Simulation summary

| Compound | Case | Method | Remark | Infrared intensity (per cell, field normal to the surface) [km/mol] |
|---|---|---|---|---|
| OH-terminated α-cristobalite SiO$_{2}$(101) with 4.9 single Si-OH groups per nm² | band of the Si-O stretch of O bonded to Ir and Si (one mode per cell) at the reacting site after the step O-H* + Ir(MeCp)(chd) → O-Ir(chd)* + MeCpH (chd = 1,3-cyclohexadiene), computational cell 1.6 nm² in area | rev-vdW-DF2 | not checked against measurements; the product may have lower forms | 280 |